Compound & Case & Theory & Remark & Classical barrier to hole trapping by the defect in charge state -2, from configuration-coordinate curves [eV] \\
\hline
m-HfO2 & C(O), O site, CN = 4 (Hf), d_avg = 2.20 Å, M = 1 μB (q = -1), 0 μB (q = -2) & HISS & one charge is never the lowest (negative U); the host also self-traps holes; from an extrapolated curve; such barriers missed their lab check, and real ones can be far lower & 1.91 \\